TiSi (titanium monosilicide) (space group Pnma), H bound to the Ti vacancy, H adjacent to 3 Ti and 4 Si by DFT-r2SCAN (remark: rough, from a coarse k-mesh) => trace of the relaxation volume tensor -1.1 Å3
α-Al2O3(0001) slab with a fluorinated surface holding 15.3 F per nm², ligand transfer F* + BCl3 → Cl* + BFCl2, which hands Cl to a top Al atom (originally bonded to 3 O and 3 F; already with 2 Cl in place of as many F), periodic surface cell, 1.37 nm² in area by HSE06-D3(BJ)//r2SCAN+rVV10 (remark: r2SCAN+rVV10 missed its lab check on barriers; a lower path may exist; a surface atom is also pulled from its site) => ΔE‡ relative to the adsorbed state 2.13 eV, transition-state energy relative to the separated reactants 1.71 eV, barrier for the reverse step, starting from the adsorbed products 0.54 eV, maximum energy climb along the path through desorption, from any state to a later one 2.13 eV
4H-SiC (space group P63mc), interstitial Ru by DD-RSH-CAM (remark: a lower state may be missing; this method missed its lab check on levels) => zero-phonon line (ZPL) for hole capture at q = +1 2.21 eV, Franck–Condon shift for hole capture at charge +1 0.38 eV, ⟨ħω⟩ (h⁺ capture, initial q = +1) 92 meV, lower limit on the Huang–Rhys factor for hole capture by a center of charge +1 4.1, classical NMP hole-capture barrier (initial charge state +1) 2.24 eV, luminescence band maximum for radiative capture of a hole by the defect with charge +1 1.83 eV
gaseous Ni(PH3), name: (phosphine)nickel by ωB97X-D3(BJ) => nickel–phosphorus distance 2.003 angstrom
gas-phase electron-impact dissociative ionization CH2SH + e⁻ → H⁺ + H2CS + 2e⁻, parent molecule: sulfanylmethyl radical by ωB97M-V//ωB97X-D3(BJ) (remark: not checked against measurements) => thermodynamic energy threshold E_thr at 0 K 15.33 eV
N at the Σ5 (210)[001] symmetric tilt grain boundary in fcc Rh, one solute atom per 0.81 nm² by RPBE (remark: only its sign in r2SCAN was checked against measurements) => change in ideal work of separation per segregant atom, Rice-Wang thermodynamic model, segregant at its most favourable site on either fracture surface (negative if embrittling) -1.21 eV
the aqueous oxidation of the Si-H bond of Si(SiH3)(NH2)(OH)-H (a cluster model of silicon with nitrogen) by peracetic acid, 3 further explicit waters, etchant at 1 mol/L, multistep oxidation by B3LYP-D4/C-PCM (remark: this method missed its lab check; probably overstates the barrier, as another protonated group would leave first) => G(top) − G(bottom) at 25 °C for the two points that set the ωB97M-V barrier 30.1 kJ/mol
Au adatom on Au-terminated fluorite AuAl2(100), ideal bulk truncation, energetically most favorable termination by PBEsol + transition-state theory with r2SCAN vibrations (remark: the same calculation in r2SCAN missed its lab check on pure metals' adatoms; its lowest form is Al vacancy plus Al adatom plus Au adatom; this ideal face wouldn't be stable in equilibrium) => log10[D_defect (cm²/s)] at T = 300 °C -12.0
Mo(NH2)Cp2 adsorbed on Mo/N-terminated β-Mo2N(001) by rev-vdW-DF2 => net adsorbate charge (Bader partitioning of the electron density) -0.82 e, adsorbate-induced work function change, one adsorbate per 1.62 nm² -0.66 eV, wavenumber of the stiffest harmonic adsorbate mode 3425 1/cm
V_O–2H complex in low-density a-InGaZnO4 (5.53 g/cm³), mean over sites, Fermi level at the conduction band minimum, against ½O2 and ½H2 by HISS (remark: a learned potential made the glass; not checked against measurements) => formation energy at charge +2 3.61 eV, formation energy at charge 0 3.68 eV
an isolated pair of neutral Ne and Se atoms, lowest electronic state found, relative to the separate atoms by scalar-relativistic PBE0 (remark: not checked against measurements) => pair interaction energy at an interatomic distance of 0.15 Å 11263.1 eV, pair interaction energy at an interatomic distance of 0.2 Å 6527.7 eV, pair interaction energy at an interatomic distance of 0.25 Å 4166.2 eV, pair interaction energy at an interatomic distance of 0.3 Å 2736.9 eV, pair interaction energy at an interatomic distance of 0.35 Å 1858.0 eV, pair interaction energy at an interatomic distance of 0.4 Å 1300.9 eV
cubic boron arsenide, substitutional Mg on the B site by r2SCAN with HSE06 band edges (remark: a further charge may be stable; this method missed its lab check) => most positive stable charge state 0.00 e, minimum stable charge state -1 e
a-Ga2O3, O atom (neighbours Ga at 1.85 Å (which has 4 O), Ga at 1.89 Å (5 O), Ga at 2.04 Å (5 O); 2.37 Å from the defect) at an O vacancy (charge +2; the missing O was bonded to 3 Ga; nearest metals Ga at 2.1 Å, Ga at 2.1 Å, Ga at 2.3 Å, Ga at 2.7 Å and Ga at 3.1 Å) by HSE06 on r2SCAN geometries (remark: such values missed their lab check; a learned potential made the glass) => ¹⁷O quadrupolar coupling constant C_Q 6.79 MHz, EFG asymmetry parameter η 0.40
the aqueous conversion of [HfF5(H2O)2]⁻ (pentagonal bipyramidal, singlet) to [HfF5(H2O)]⁻ (octahedral, singlet), balanced by liquid water by ωB97M-V/SMD//B3LYP-D4 with no outer waters (remark: not checked against measurements) => standard-state Gibbs free energy change (25 °C) -18.3 kJ/mol
Pb2Pd3As (space group Cmc21), r2SCAN-relaxed structure, c < b < a by DFT-PBEsol => G/A (ballistic) across (111) 0.321 ×10¹⁵ S/m²
one He atom on free-standing pristine graphene, in its physisorption well by r2SCAN+rVV10 => separation from the middle plane of the host sheet 2.98 angstrom, net Bader charge of helium 0.00 e, d_min(guest He–sheet C) 3.30 angstrom, maximum atomic displacement in the sheet 0.01 angstrom, total magnetic moment 0.00 μB
initially bare TiN(100), after adsorbing 11.2 H per nm², 0.71 nm² cell by RPBE//r2SCAN+rVV10 (remark: a rebuilt layer, which a real surface needn't reach) => surface work function 2.43 eV, work function shift with respect to the unmodified surface -0.20 eV
amorphous mixed oxide of indium, gallium and zinc in the atomic proportions 2:1:3, O atom (bonded to 2 Ga and 1 Zn; 2.95 Å from the defect) at interstitial H (charge -1; as H on metal; nearest metals Ga at 1.6 Å, Ga at 2.0 Å, Zn at 2.6 Å, Zn at 3.1 Å and In at 3.3 Å) by LAK on r2SCAN geometries (remark: such values missed their lab check; a learned potential made the glass; usually not the lowest form at this charge) => ¹⁷O quadrupolar coupling constant C_Q 3.99 MHz
PtAl2 (platinum dialuminide) (space group Fm-3m), (211) surface by RPBE//rev-vdW-DF2 (remark: not checked against measurements; the surface reconstructs far from this termination) => vacuum work function 4.17 eV
baddeleyite-type hafnia, substitutional Mn on the Hf site, charge +1, spin 2, about C1 symmetry, nucleus: O with 1 Mn at 2.07 Å and 3 Hf at 2.20 to 2.54 Å, 2.07 Å from the atom with the most spin by r2SCAN on HSE06 geometries (remark: the ground state is unsure) => ¹⁷O quadrupole coupling constant -2.72 MHz, local spin population from Voronoi analysis 0.100 electrons
Al3Pd2 (space group P-3m1), C substituting for Pd in an off-center position by RPBE (remark: not checked against measurements) => relative formation energy of C (most stable site = 0) under extreme Pd-rich conditions, at which a native defect forms at no energy cost 0.04 eV, relative formation energy of C (most stable site = 0) under extreme Al-rich conditions, at which a native defect forms at no energy cost 0.00 eV, relative formation energy of C (most stable site = 0) at chemical potentials midway between the two limits 0.00 eV
amorphous mixed oxide of indium, gallium and zinc in the atomic proportions 5:1:3, O atom (bonded to 1 In, 1 Ga and 2 Zn; 3.62 Å from the defect) at an O vacancy holding two H (charge 0; as two H on metals; the missing O was bonded to 3 In and 1 Zn; nearest metals In at 2.0 Å, In at 2.5 Å, Zn at 2.5 Å, In at 2.7 Å and In at 2.8 Å) by DFT-r2SCAN (remark: not checked against measurements; a learned potential made the glass; includes a lasting rearrangement of the glass; with the core hole its sign may differ) => initial-state O 1s binding energy relative to the average for oxygen in the defect-free film 0.24 eV, defect-induced initial-state shift in the O 1s binding energy of the same atom 0.46 eV
Pd3Si-terminated Fe2P-type Pd2Si(0001) / 7.4 Cl atoms per nm² / Pd3Si2-terminated Fe2P-type Pd2Si(0001) junction, stack order bottom → top, close-packed atomic rows parallel, both electrodes aligned by RPBE (remark: the same calculation in r2SCAN missed its lab check; an idealized interface; the parted faces rebuild; a small or negative work is unsure) => smallest work of separation among the possible fracture planes 0.09 J/m2
lone manganese adatom on monolayer MoS2 by HSE06+D3(BJ)//r2SCAN+rVV10 (remark: the same calculation in r2SCAN+rVV10 missed its lab check on metal adatoms; functionals disagree on its spin) => E_ad, free-atom reference (negative for exothermic adsorption) -0.914 eV
gas-phase dissociative ionization e⁻ + AlMe(SiMe3) → Al(SiMe3) + CH3⁺ + 2 e⁻ by CCSD(T)//ωB97X-D3(BJ) (remark: not checked against measurements) => thermodynamic energy threshold E_thr at 0 K 11.96 eV
Al–Sc co-doped polar o-phase HfO2 (Pca2_1) with Al on 6.25% and Sc on 6.25% of cation sites, compensated by vacancies on 3.12% of O sites, unstressed, a single quasi-random Hf28Al2Sc2O62 supercell, uniform P reversal in which polar and spacer layers trade places by DFT-PBEsol (remark: the same calculation in r2SCAN+rVV10 missed its lab check; real films switch at far lower fields) => intrinsic coercive field from the maximum slope of the switching path, forward 10.9 MV/cm, intrinsic switching field from the maximum slope of the energy path, backward 5.9 MV/cm
one Zr atom on free-standing pristine graphene, at the transition state for passing through by r2SCAN+rVV10 (remark: the spin state depends on the k-mesh) => site-projected moment of Zr (Hirshfeld scheme) 0.00 μB, net spin moment 1.03 μB
gaseous MoF3(OH)2 by PBE0-D3(BJ) => smallest Mo-F interatomic distance, central atom to ligand 1.812 angstrom, max. Mo-F bond length (central atom to ligand) 1.901 angstrom, distance from the central Mo to the ligand O atom 1.848 angstrom, IAO charge on the central Mo 2.02 e, Bader charge of the central Mo atom 2.78 e
second transition state in the aqueous cleavage of the Hf-O bond of Hf(OH)3-OHf(OH)3 (a cluster model of HfO2) by NH2OH (by its O), 3 further explicit waters, etchant at 1 mol/L, a path on which the metal first binds the new group; at this point: H transfer by ωB97M-V/SMD//B3LYP-D4 => Wiberg bond order (WBO) of the hafnium–oxygen bond to the leaving group 0.47, IAO partial charge of the central Hf 1.70 e, net atomic charge of the leaving O from IAO population analysis -0.86 e
NiAl (nickel monoaluminide) (space group Pm-3m), unsupported (100) film with a thickness of 0.72 nm, made, 5-atomic-layer slab, Al termination on both surfaces, ordered Cl overlayer adsorbed on the upper one at a coverage of 6.1 atoms/nm² by DFT-r2SCAN => N(E_F) per atom of the conductor 0.310 states/(eV atom)
gas-phase reaction MoO2Br2 + SiH3OH → MoO(OSiH3)(OH)Br2, second reactant: a molecular model of a lone silanol, in its smallest model; surface modeled: silica by transition-state theory with Eckart tunneling on ωB97M-V//ωB97X-D3(BJ) (remark: not checked against measurements) => common logarithm of the high-pressure limiting rate coefficient in cm³ molecule⁻¹ s⁻¹ at 100 °C -24.2, common logarithm of the high-pressure limiting rate coefficient in cm³ molecule⁻¹ s⁻¹ at 200 °C -22.4, common logarithm of the high-pressure limiting rate coefficient in cm³ molecule⁻¹ s⁻¹ at 300 °C -21.1, common logarithm of the high-pressure limiting rate coefficient in cm³ molecule⁻¹ s⁻¹ at 400 °C -20.2
non-crystalline SiO2 with 4.1 surface OH groups per square nanometer, reaction O-H* + RuCp2 → O-Ru(C5H5)* + CpH (RuCp2 = bis(cyclopentadienyl)ruthenium) at a full inhibitor layer of butylphosphonic acid (bound by BuPO3H2 + OH* → PC4H10O3* + H2O; 3.4 per nm²), less one molecule per cell,, 1.45 nm² slab cell, gas phase at 10 Pa by transition-state theory on r2SCAN+rVV10 (remark: not checked against measurements; an unconfirmed saddle; one patch of a glass that a learned potential made; the separated products may be too high; the slab has a lower form; with estimated vibrations) => log10(net TOF / s⁻¹) at 150 °C, without competing reactions -19.1, log10(net TOF / s⁻¹) at 250 °C, without competing reactions -14.9, log10(net TOF / s⁻¹) at 350 °C, without competing reactions -12.5